Simulation summary

| formula | space group | system | lab value | method | result |
|---|---|---|---|---|---|
| uranous oxide | Immm, #71 | - | UO2 (Fm-3m): cohesive energy = 7.303 eV per atom (heats of formation); UO2 (fcc, Fm-3m): density = 10.96 g/cm³ (crystal density) | DFT (r2SCAN) | D_calc 10.95 g/cm^3; cohesive energy E_c 7.38 eV atom⁻¹ |
| SrCa2SnS4 | P4/mmm | - | - | DFT (r2SCAN) | D_calc 3.49 g/cm^3; cohesive energy E_c 4.56 eV atom⁻¹ |
| Cu1 Li1 O2 | P3m1, #156 | - | - | DFT (r2SCAN) | D_calc 4.58 g/cm^3; cohesive energy E_c 4.00 eV atom⁻¹ |
| Ba2 Cu1 O4 Pd1 | Pmma, #51 | - | - | r2SCAN+rVV10 | D_calc 6.31 g/cm^3; E_hull (compound itself excluded from the hull) 46 meV atom⁻¹; cohesive energy E_c 4.90 eV atom⁻¹ |
| SrTiO3 | R3m | - | SrTiO3 (tausonite, cubic perovskite, Pm-3m): density = 5.12 g/cm³ | DFT (r2SCAN) | D_calc 5.09 g/cm^3; cohesive energy E_c 6.45 eV atom⁻¹ |
| B4 Rh5 | P6₃/mmc, #194 | - | density = 9.6 g/cm³ (hexagonal, theoretical density from lattice) | DFT (r2SCAN) | D_calc 9.57 g/cm^3; cohesive energy E_c 6.19 eV atom⁻¹; density of states at the Fermi energy 0.43 per eV per atom |
| Y8Th3Co6Cd2 | Cm | - | - | DFT (r2SCAN) | D_calc 7.21 g/cm^3; E_hull (compound itself excluded from the hull) 98 meV atom⁻¹; cohesive energy E_c 4.36 eV atom⁻¹; density of states at the Fermi energy 0.64 per eV per atom |
| B1 yttrium(III) nitride | - | - | density = 5.887 g/cm³ (X-ray), cohesive energy = 1197 kJ/mol (heats of formation) | DFT (r2SCAN) | D_calc 5.82 g/cm^3; E_hull (compound itself excluded from the hull) -334 meV atom⁻¹; cohesive energy E_c 6.41 eV atom⁻¹ |
| Al2 Ga2 S3 Se1 | P3m1, #156 | - | - | r2SCAN+rVV10 | D_calc 3.42 g/cm^3; E_hull (compound itself excluded from the hull) 86 meV atom⁻¹; cohesive energy E_c 4.06 eV atom⁻¹ |
| Au1 Cl6 Cs2 Sb1 | I4/mmm, #139 | - | - | DFT (r2SCAN) | D_calc 4.22 g/cm^3; E_hull (compound itself excluded from the hull) 85 meV atom⁻¹; cohesive energy E_c 2.90 eV atom⁻¹ |
| B2 Mn2 U1 | I4/mmm, #139 | - | - | DFT (PBE) | D_calc 11.13 g/cm^3; E_hull (compound itself excluded from the hull) 130 meV atom⁻¹; cohesive energy E_c 5.60 eV atom⁻¹; density of states at the Fermi energy 0.92 per eV per atom |
| alpha-ZrPt | - | - | - | DFT (r2SCAN) | D_calc 12.42 g/cm^3; E_hull (compound itself excluded from the hull) -136 meV atom⁻¹; cohesive energy E_c 6.89 eV atom⁻¹; density of states at the Fermi energy 0.38 per eV per atom |
| TiVSb | P-3m1 | - | - | DFT (PBE) | D_calc 7.02 g/cm^3; E_hull (compound itself excluded from the hull) 182 meV atom⁻¹; cohesive energy E_c 4.64 eV atom⁻¹; density of states at the Fermi energy 0.88 per eV per atom |
| O6 Pb1 Te1 Zn1 | P312, #149 | - | - | DFT (r2SCAN) | D_calc 7.49 g/cm^3; E_hull (compound itself excluded from the hull) 114 meV atom⁻¹; cohesive energy E_c 3.70 eV atom⁻¹ |
| ScZrF6 | Fm-3m | - | - | DFT (PBE) | D_calc 2.89 g/cm^3; E_hull (compound itself excluded from the hull) 61 meV atom⁻¹; cohesive energy E_c 5.82 eV atom⁻¹; density of states at the Fermi energy 0.40 per eV per atom |
| Na2OsVO6 | R3 | - | - | r2SCAN+U | D_calc 5.36 g/cm^3; E_hull (compound itself excluded from the hull) 79 meV atom⁻¹ |
| 2H-barium nickel trioxide | P6₃/mmc, #194 | - | - | DFT (r2SCAN) | D_calc 6.13 g/cm^3; cohesive energy E_c 5.00 eV atom⁻¹ |
| Ge6 Ni7 Ti6 | Cm, #8 | nonmagnetic calculation | - | DFT (PBE) | D_calc 6.75 g/cm^3; cohesive energy E_c 5.23 eV atom⁻¹; density of states at the Fermi energy 0.16 per eV per atom |
| B2 Eu1 H2 Rh3 | Cmmm, #65 | - | - | DFT (r2SCAN) | D_calc 9.22 g/cm^3; E_hull (compound itself excluded from the hull) 184 meV atom⁻¹; cohesive energy E_c 4.85 eV atom⁻¹; density of states at the Fermi energy 0.37 per eV per atom |
| Cu1 Fe1 I4 | I4̄, #82 | - | - | r2SCAN+rVV10 | D_calc 5.00 g/cm^3; E_hull (compound itself excluded from the hull) -22 meV atom⁻¹; cohesive energy E_c 2.77 eV atom⁻¹ |
| Bi1 Sb1 Ti6 | R3̄, #148 | - | - | DFT (PBE) | D_calc 7.01 g/cm^3; E_hull (compound itself excluded from the hull) 2 meV atom⁻¹; cohesive energy E_c 4.86 eV atom⁻¹; density of states at the Fermi energy 1.71 per eV per atom |
| Cu3 Li1 Se4 Zr1 | P4̄3m, #215 | - | - | r2SCAN+rVV10 | D_calc 5.21 g/cm^3; E_hull (compound itself excluded from the hull) 50 meV atom⁻¹; cohesive energy E_c 4.23 eV atom⁻¹ |
| O7 Os2 Sr1 | I4/mmm, #139 | - | - | DFT (r2SCAN) | D_calc 7.92 g/cm^3; E_hull (compound itself excluded from the hull) 155 meV atom⁻¹; cohesive energy E_c 5.22 eV atom⁻¹; density of states at the Fermi energy 0.34 per eV per atom |
| SrAgSb | P63/mmc | - | - | r2SCAN+rVV10 | D_calc 6.27 g/cm^3; E_hull (compound itself excluded from the hull) -96 meV atom⁻¹; cohesive energy E_c 3.51 eV atom⁻¹ |